Calculated properties

ScPd2Ga2 (space group Pmmn) by DFT (r2SCAN) => wavelength of the reflectance dip 430 nm, reflectance at the local minimum of the reflection spectrum 41 %